At the HSE06 hybrid DFT level, a substitutional Sc impurity at the Hf site paired with a substitutional Y impurity at the Zr site in ZrHfO4 (space group Pc) (ordered alloy) (remark: the host may rearrange around Sc_Hf–Y_Zr(+2); the host may rearrange around Sc_Hf–Y_Zr(+1)) shows a (2+/1+) double donor level above the valence band of 0.42 eV and a (2+/1+) double donor level below the conduction band of 5.16 eV. According to HSE06 hybrid DFT, a substitutional O impurity at the P site in wurtzite InP (space group P6_3mc) has a (1+/0) donor level above the valence band of 1.13 eV, a (1+/0) donor level below the conduction band of 0.35 eV, a (0/1-) acceptor level above the valence band of 1.46 eV and a (0/1-) acceptor level below the conduction band of 0.02 eV. According to HSE06 hybrid DFT, Sn on In's site in InAl3P4 (space group P-43m) (remark: further charges may be stable) has a (1+/0) donor level above the valence band of 2.33 eV and a (1+/0) donor level below the conduction band of 0.08 eV. At the r²SCAN with HSE06 band edges level, a vacancy on the Cu sublattice in CdCu2GeSe2S2 (space group C2) shows a (0/1-) acceptor level above the valence band of 0.05 eV and a (0/1-) acceptor level below the conduction band of 1.15 eV. At the HSE06 hybrid DFT level, a substitutional C impurity at the O site in triclinic CaSi2O5 (lattice site 2i, frac. coords [0.07, 0.2, 0.39]) (remark: further charges may be stable) shows a (0/1-) acceptor level above the valence band of 3.46 eV, a (0/1-) acceptor level below the conduction band of 3.48 eV, a (1-/2-) double acceptor level above the valence band of 4.19 eV and a (1-/2-) double acceptor level below the conduction band of 2.75 eV. At the HSE06 hybrid DFT level, a vacancy on the Ge sublattice in GeP2 (space group Pbam) (Wyckoff site 4h, x = 0.2, y = 0.77, z = 0.5) (remark: further charges may be stable) shows a (0/1-) acceptor level above the valence band of 1.41 eV and a (0/1-) acceptor level below the conduction band of 0.23 eV. According to r²SCAN+rVV10 with HSE06 band edges, a Se antisite on the Zn site in ZnCdSe2 (space group Pmn2_1) has a (1+/0) donor level above the valence band of 0.31 eV, a (1+/0) donor level below the conduction band of 1.54 eV, a (0/2-) transition level above the valence band of 1.35 eV and a (0/2-) transition level below the conduction band of 0.49 eV. At the r²SCAN with HSE06 band edges level, Mg on La's site in H-LaBO3 (space group P21/m) (remark: further charges may be stable) shows a (0/1-) acceptor level above the valence band of 1.27 eV and a (0/1-) acceptor level below the conduction band of 4.99 eV.